Crystal	Symmetry	System	Theory	Remark	Result
LiNbO3-type zinc metatitanate	R3c	Ta_Ti defect, 1 in 14	BEEF-vdW	doubtful: it includes the strain energy of another functional's geometry	substitution energy E_sub 1.31 eV
HfAgCuIn	F-43m	(110) surface, 13.8 Å film	r2SCAN+SOC	doubtful: the cells may differ in a second way, such as a distortion that only some of them made, so their differences needn't come from the stated change	density of states N(E) averaged over approximately EF ± 0.2 eV 0.395 states/eV per atom
Hf4NbC5	R-3m	-	r2SCAN	-	density of states N(E) averaged over approximately EF ± 0.4 eV 0.194 states/eV per atom
MoTlOI4	C2	-	r2SCAN+rVV10	not the ground state	calculated bandgap 0.30 eV
MgIn2As2	-	(10-10) film, about 10 Å thick (on the ordered crystal's own axes), with Tl for the outermost In	HSE03	-	density of states N(E) averaged over approximately EF ± 0.2 eV 0.526 states/eV per atom
Ti2MoAl5	P4/mmm	Nb substituting for Ti (site 2 of 2), 1 in 8	r2SCAN	-	substitution energy E_sub 0.26 eV
CuAlF6	R-3	(11-20) slab, 4.8 Å film	LDA+U	-	net spin moment 0.00 μB/atom
Ga3AlAs4	P3m1	(11-20) slab, 8.0 Å film	r2SCAN	-	mean distance to the closest neighbouring atom 2.422 angstrom; film thickness measured between the outermost atomic centers 6.439 angstrom; minimum nearest-neighbour distance 2.398 angstrom